| Crystal | Functional | Mean atomic volume [Å³/atom] |
|---|---|---|
| NaCl-type tin arsenide | r2SCAN+rVV10 | 23.5 |